Computed values

BEEF-vdW on rev-vdW-DF2 geometries predicts that an ordered monolayer of the alcohol C18H38O (R-OH → RO* + ½ H2, R = octadecyl) on (111) face of bare iridium (remark: this kind of calculation missed its lab check) has a coverage Γ of lowest E per molecule (tested at 3.93, 4.49 and 5.24) of 5.24 molecules/nm².